- orthorhombic ZrCaO3: r²SCAN modulus of rigidity 94 GPa, Young's modulus 236 GPa [experimental value: Young's modulus 180 GPa (ceramic)]
- Ga2Zn3GeSe4S4 in P-4, No. 81: r²SCAN+rVV10 modulus of rigidity 30 GPa, Young's modulus 75 GPa
- Co15Ga16Sn in Fm-3m: r²SCAN modulus of rigidity 66 GPa, Young's modulus 176 GPa
- LiCdAl3As4 (lithium cadmium aluminum arsenide) in P-43m, No. 215: r²SCAN+rVV10 modulus of rigidity 37 GPa, Young's modulus 94 GPa
- Li3Pd2 intermetallic in I4/mmm, No. 139: r²SCAN+D4 modulus of rigidity 25 GPa, Young's modulus 65 GPa
- Chevrel-phase Mo6NiTe8 in P-1, No. 2: r²SCAN modulus of rigidity 24 GPa, Young's modulus 62 GPa
- LiPt5Cu3 intermetallic in P-31m, No. 162: r²SCAN modulus of rigidity 79 GPa, Young's modulus 210 GPa
- SrO2·8H2O in P2/c, No. 13: r²SCAN modulus of rigidity 16 GPa, Young's modulus 42 GPa